compound & symmetry & system & theory & remark & result \\
\hline
ordered GaP$_{0.5}$As$_{0.5}$ & P3m1, no. 156 & - & GFN1-xTB (tight binding) & - & C$_{44}$ 28.16 GPa; Poisson's ratio ν$_{H}$ in the Hill approximation 0.269; Vickers hardness (empirical model) 5.207 GPa; polycrystalline longitudinal sound velocity 4.981 km s⁻¹; transverse sound velocity v$_{t}$ of the polycrystalline aggregate 2.801 km s⁻¹; Debye temperature derived from elastic moduli 325.5 K \\
orthorhombic BaCl$_{2}$ & Pnma, no. 62 & biaxially strained by -0.75% in the (100) plane & HSE06@PBE & - & calculated energy gap 6.3 eV \\
B2 RuTa & Pm-3m, no. 221 & - & SevenNet-l3i5 (machine-learned potential) & - & ΔE$_{f}$ -0.3 eV/atom \\
LiTi$_{2}$Se$_{4}$ & Fd-3m, no. 227 & - & TPSS & doubtful & electronic density of states near the Fermi level (within about 0.4 eV) 0.539 states/eV per atom \\
cubic Ag$_{2}$O & - & ε_[110] = +1.5%, uniaxial & PBEsol & - & strain energy -0.167 meV/atom; tension-positive uniaxial stress -0.154 GPa \\
cubic Li$_{3}$Bi & - & - & PBEsol & without LO-TO splitting & highest optical phonon frequency at Γ 323 1/cm \\
PX-phase PbTiO$_{3}$ & - & -2.25% (110) biaxial strain, out-of-plane dimension fixed & PBE0 & - & calculated minimum direct energy gap 4.453 eV \\
3R-AgAlO$_{2}$ & - & - & r2SCAN & doubtful: it includes the strain energy of another functional's geometry & ΔE$_{f}$ -2.1 eV/atom \\
Cs$_{2}$PtC$_{2}$ & P-3m1, no. 164 & - & AM05 & doubtful & hole effective mass (harmonic mean over directions) 0.361 m_e \\
Mn3FeSi4 & R3 & - & LDA & - & average volume per atom 11 Å³/atom \\
SrAl$_{2}$ZrO$_{6}$ & R32, no. 155 & - & PBEsol & doubtful & electron effective mass 1.65 m_e \\
Sr$_{4}$MnTaO$_{8}$ & Cmmm, no. 65 & - & PBE+U & - & magnetic moment 0.0 μ_B/atom \\
TaWMoN3 & P3m1 & - & PBE & - & unit-cell parameter a 2.907 Å; length of lattice vector c 8.632 Å; ρ$_{calc}$ 13.22 g/cm³; mean nearest-neighbor separation 2.196 Å; minimum first-shell coordination distance d$_{min}$ of Mo 2.224 Å; maximum distance from Mo to its first-shell neighbors 2.228 Å \\
MoReTe$_{4}$ & P-6m2, no. 187 & 2 GPa & rVV10 & - & DOS at the Fermi level 0.648 states/eV per atom; spin polarisation of the electronic states near the Fermi level 32.47 %; largest atomic spin magnetic moment 0.446 Bohr magnetons \\
In$_{3}$PAsSb & Cm, no. 8 & - & MACE-MPA-0 (machine-learned potential) & - & ΔE$_{f}$ -0.2 eV/atom \\
Mg$_{2}$PdZn & P4/mmm, no. 123 & ε_[110] = -1%, uniaxial & PET-OMat-S (machine-learned potential) & without LO-TO splitting & highest optical phonon frequency at Γ 272 1/cm \\